Formula	Space group	Functional	Refractive index at λ = 589 nm from the Bethe–Salpeter equation	measured
CaAl2O4 (calcium monoaluminate)	P2_1/m, No. 11	HSE06+BSE	1.842	CaAl2O4 (P21/c): refractive index = 1.643 (at 589 nm, single value)